formula, symmetry, method, result
trigonal AcGeMoO₆, "P312, No. 149", r²SCAN+U, minimum germanium–oxygen bond distance d_min 1.89 angstrom; minimum molybdenum–oxygen bond distance d_min 1.97 angstrom; minimum actinium–oxygen bond distance d_min 2.56 angstrom
tetragonal AuCuF₄, "I4/mcm, No. 140", r2SCAN, minimum gold–fluorine bond distance d_min 2.02 angstrom; minimum copper–fluorine bond distance d_min 2.25 angstrom
Sr2InSn3, Cm, r2SCAN, minimum indium–tin bond distance d_min 2.98 angstrom; Sn–Sn nearest-neighbor distance 3.04 angstrom; minimum strontium–tin bond distance d_min 3.45 angstrom
tetragonal Ag₆BaAs₂, "P4/mmm, No. 123", r2SCAN, minimum silver–arsenic bond distance d_min 2.66 angstrom; Ag–Ag nearest-neighbor distance 2.87 angstrom; minimum barium–arsenic bond distance d_min 3.49 angstrom
rhombohedral Ta₃MnCa₄N₈, "R3̄m, No. 166", r2SCAN, minimum tantalum–nitrogen bond distance d_min 2.14 angstrom; minimum manganese–nitrogen bond distance d_min 2.24 angstrom; minimum calcium–nitrogen bond distance d_min 2.38 angstrom
tetragonal Pt₄MnLa₂Sb₃, "P4̄m2, No. 115", r2SCAN, minimum platinum–antimony bond distance d_min 2.60 angstrom; minimum manganese–platinum bond distance d_min 2.63 angstrom; minimum lanthanum–platinum bond distance d_min 3.42 angstrom
hexagonal In₃Te, "P6₃/mmc, No. 194", r²SCAN+rVV10, In–In nearest-neighbor distance 3.32 angstrom; minimum indium–tellurium bond distance d_min 3.32 angstrom
orthorhombic WVAsP, "Pmn2₁, No. 31", r2SCAN, minimum tungsten–phosphorus bond distance d_min 2.37 angstrom; minimum vanadium–phosphorus bond distance d_min 2.44 angstrom; minimum vanadium–arsenic bond distance d_min 2.49 angstrom
monoclinic La₄AsPS₂, "P2/m, No. 10", r²SCAN+rVV10, minimum lanthanum–phosphorus bond distance d_min 2.97 angstrom; minimum lanthanum–sulfur bond distance d_min 2.99 angstrom; minimum lanthanum–arsenic bond distance d_min 3.01 angstrom
monoclinic In₃Tl₂RbBr₆, "C2/m, No. 12", r²SCAN+rVV10, minimum indium–bromine bond distance d_min 3.22 angstrom; minimum thallium–bromine bond distance d_min 3.29 angstrom; minimum rubidium–bromine bond distance d_min 3.35 angstrom
Li2PbCdBr6, R3, r²SCAN+rVV10, minimum lithium–bromine bond distance d_min 2.64 angstrom; minimum cadmium–bromine bond distance d_min 2.74 angstrom; minimum lead–bromine bond distance d_min 2.97 angstrom
V12Ge3As, Pmmm, r2SCAN, V–V nearest-neighbor distance 2.35 angstrom; minimum vanadium–arsenic bond distance d_min 2.63 angstrom; minimum vanadium–germanium bond distance d_min 2.64 angstrom
RbVF4, C2/c, r²SCAN+U, minimum vanadium–fluorine bond distance d_min 1.89 angstrom; minimum rubidium–fluorine bond distance d_min 2.84 angstrom
antiperovskite ZnMn₃N, "Pm3̄m, No. 221", r2SCAN, minimum manganese–nitrogen bond distance d_min 1.97 angstrom; minimum manganese–zinc bond distance d_min 2.79 angstrom
triclinic C₁₀H₄I₂O₃, "P1̄, No. 2", r²SCAN+rVV10, minimum carbon–hydrogen bond distance d_min 1.08 angstrom; minimum carbon–oxygen bond distance d_min 1.22 angstrom; C–C nearest-neighbor distance 1.36 angstrom; minimum carbon–iodine bond distance d_min 2.08 angstrom
tetragonal Pd₂Sr₂Ba, "P4/mbm, No. 127", r2SCAN, Pd–Pd nearest-neighbor distance 2.80 angstrom; minimum strontium–palladium bond distance d_min 3.27 angstrom; minimum barium–palladium bond distance d_min 3.30 angstrom
Ca4Cu3Ag, Pmm2, r2SCAN, Cu–Cu nearest-neighbor distance 2.46 angstrom; minimum copper–silver bond distance d_min 2.61 angstrom; minimum calcium–copper bond distance d_min 2.96 angstrom; minimum calcium–silver bond distance d_min 3.12 angstrom
LiCeGe2, Pnma, r2SCAN, Ge–Ge nearest-neighbor distance 2.52 angstrom; minimum lithium–germanium bond distance d_min 2.58 angstrom; minimum cerium–germanium bond distance d_min 3.11 angstrom
hexagonal Sn₂Cu₄Zr₃, "P6̄2m, No. 189", r2SCAN, Cu–Cu nearest-neighbor distance 2.56 angstrom; minimum zirconium–copper bond distance d_min 2.60 angstrom; minimum copper–tin bond distance d_min 2.63 angstrom
monoclinic Zn₆Au₃Ru, "P2₁/m, No. 11", r2SCAN, Zn–Zn nearest-neighbor distance 2.60 angstrom; minimum ruthenium–zinc bond distance d_min 2.63 angstrom; minimum gold–zinc bond distance d_min 2.65 angstrom
ThCu5In, Pnma, r2SCAN, Cu–Cu nearest-neighbor distance 2.49 angstrom; minimum copper–indium bond distance d_min 2.68 angstrom; minimum thorium–copper bond distance d_min 2.90 angstrom
monoclinic PuPb₂NaCl₈, "P2/m, No. 10", r²SCAN+U, minimum plutonium–chlorine bond distance d_min 2.73 angstrom; minimum lead–chlorine bond distance d_min 2.80 angstrom; minimum sodium–chlorine bond distance d_min 2.82 angstrom
rhombohedral ordered Mg₀.₅Zn₀.₅HfRh₂, "R3̄m, No. 166", r2SCAN, minimum hafnium–rhodium bond distance d_min 2.68 angstrom; minimum rhodium–zinc bond distance d_min 2.71 angstrom; minimum magnesium–rhodium bond distance d_min 2.72 angstrom
SrRhPtSi2, I-4m2, r2SCAN, minimum platinum–silicon bond distance d_min 2.44 angstrom; minimum rhodium–silicon bond distance d_min 2.44 angstrom; minimum strontium–silicon bond distance d_min 3.22 angstrom
rhombohedral MnAgTe₃, "R3̄, No. 148", r²SCAN+rVV10, minimum manganese–tellurium bond distance d_min 2.69 angstrom; minimum silver–tellurium bond distance d_min 2.79 angstrom
tetragonal In₅AgY, "P4/mmm, No. 123", r2SCAN, minimum silver–indium bond distance d_min 2.87 angstrom; In–In nearest-neighbor distance 3.09 angstrom; minimum yttrium–indium bond distance d_min 3.23 angstrom
Ga2HfCl4F2, C2/m, r²SCAN+rVV10, minimum hafnium–fluorine bond distance d_min 1.99 angstrom; minimum gallium–fluorine bond distance d_min 2.27 angstrom; minimum hafnium–chlorine bond distance d_min 2.46 angstrom
orthorhombic AlVZr, "Imma, No. 74", r2SCAN, V–V nearest-neighbor distance 2.63 angstrom; minimum vanadium–aluminum bond distance d_min 2.67 angstrom; minimum zirconium–vanadium bond distance d_min 3.07 angstrom
orthorhombic Ag₄Mg₉Y₁₁, "Cmmm, No. 65", r2SCAN, minimum yttrium–silver bond distance d_min 2.97 angstrom; minimum magnesium–silver bond distance d_min 3.16 angstrom; Mg–Mg nearest-neighbor distance 3.20 angstrom; minimum yttrium–magnesium bond distance d_min 3.27 angstrom
tetragonal Zn₆CuV, "P4/mmm, No. 123", r2SCAN, minimum copper–zinc bond distance d_min 2.63 angstrom; Zn–Zn nearest-neighbor distance 2.63 angstrom; minimum vanadium–zinc bond distance d_min 2.70 angstrom
tetragonal InCuTiMg, "P4mm, No. 99", r2SCAN, minimum titanium–copper bond distance d_min 2.64 angstrom; minimum magnesium–copper bond distance d_min 2.70 angstrom; minimum titanium–indium bond distance d_min 3.03 angstrom
orthorhombic Co₂Tb₃Ge₃, "Cmcm, No. 63", r2SCAN, minimum cobalt–germanium bond distance d_min 2.38 angstrom; minimum terbium–germanium bond distance d_min 2.92 angstrom